Crystal & Symmetry & System & Method & Result \\
\hline
Ag$_5$Au$_4$Sn$_3$ & P3m1, No. 156 & +2.4% biaxial strain parallel to (0001), zero out-of-plane strain & PET-OMat-S (machine-learned potential) & energy relative to the unstrained cell 11.45 meV/atom; mean in-plane stress, positive in tension 3.619 GPa \\
HfO$_8$TiZr$_2$ & C222, No. 21 & [001] axis strained uniaxially by +1.6% & r2SCAN & energy relative to the unstrained cell 1.433 meV/atom; uniaxial stress, positive in tension 2.154 GPa \\